Compound  Symmetry  Functional  Surface energy [J/m2]
triclinic BiNiO<sub>5</sub>As(001)  P-1, No. 2  DFT (r2SCAN)  0.70
chalcopyrite In<sub>0.5</sub>Ga<sub>0.5</sub>P(101)  -  DFT (r2SCAN)  1.03